Computed values

AgCrHfSe4 (Imma, no. 74)
functional: r²SCAN
field gradient Vzz (Ag): -3.34 ×10²¹ V/m²
field gradient's asymmetry (Ag): 0.79
field gradient Vzz (Cr): -0.97 ×10²¹ V/m²
field gradient's asymmetry (Cr): 0.72
quadrupole coupling size (Cr): 3.52 MHz
highest NQR line (Cr): 1.91 MHz

Sr5Bi3Br (P63/mcm, no. 193)
functional: r2SCAN+rVV10
electrons per atom (filled shells, Bi 6s): 1.8
band centre from the valence band top (filled shells, Bi 6s): -10.69 eV
electrons per atom (filled shells, Bi 6p): 4.9
band centre from the valence band top (filled shells, Bi 6p): -2.14 eV
electrons per atom (filled shells, Br 4p): 5.7
band centre from the valence band top (filled shells, Br 4p): -5.95 eV

CsPuI6 (P-1)
functional: r2SCAN+U
field gradient Vzz (Cs): -1.76 ×10²¹ V/m²
field gradient's asymmetry (Cs): 0.79
quadrupole coupling size (Cs): 0.146 MHz
highest NQR line (Cs): 0.029 MHz

CaCu3Rh4O12 (Im-3)
functional: r²SCAN
colour CIELAB (L*): 64
colour CIELAB (a*): 1
colour CIELAB (b*): 4
colour CIELAB (C*): 4

La3MnAl3Si2 (P-62m, no. 189)
functional: r²SCAN
field gradient Vzz (Si): -4.64 ×10²¹ V/m²
field gradient's asymmetry (Si): 0.00

K6Tl2Sb3 (C2/c)
functional: r2SCAN+rVV10
mean electron mass: 1.70 electron masses

Y10IrSb5 (Pmc21)
functional: r2SCAN+rVV10
volume: 27.5 Å³ per atom

RbLiY2Se4 (Cmcm)
functional: r2SCAN+rVV10
energy above hull: 19 meV/atom
cohesive energy: 4.73 eV/atom
density: 4.58 g/cm³

CaMg3Au4 (P4/mmm)
functional: r²SCAN
shear modulus: 28.1 GPa
Young's modulus: 75.3 GPa
Poisson ratio: 0.34
density: 9.79 g/cm³
hydrostatic bulk modulus: 77.8 GPa
universal anisotropy index: 0.58

MgCuSi2As4 (I-4, no. 82)
functional: r²SCAN
reflectance (450 nm): 38 %
reflectance (550 nm): 31 %
reflectance (633 nm): 25 %
reflectance (650 nm): 24 %

RbBiCo2Cl8 (R-3)
functional: r2SCAN+U+rVV10 shifted to the HSE06 gap
refractive index at 589 nm (across c): 1.92
refractive index at 589 nm (along c): 1.94

Ca2CoHfO6 (P21/c, no. 14)
functional: r2SCAN+U shifted to the HSE06 gap
refractive index at 589 nm (perpendicular to the bc plane): 2.57
refractive index at 589 nm (along c): 2.59
refractive index at 589 nm (along b): 2.61

Rb3ZrSe3 (C2/m, no. 12)
functional: r²SCAN
r2SCAN gap without the coupling: 0.62 eV

Y6GaP2S3 (C2/m, no. 12)
functional: r²SCAN
mean interband ε2 from 800 to 2500 nm: 15

Pd15Ga4Bi (P4/mmm, no. 123)
functional: r²SCAN
colour CIELAB (L*): 84
colour CIELAB (a*): 0.00
colour CIELAB (b*): -1
colour CIELAB (C*): 1

ScCuAu (I4mm)
functional: r²SCAN
reflectance (450 nm): 43 %
reflectance (550 nm): 53 %
reflectance (633 nm): 43 %
reflectance (650 nm): 42 %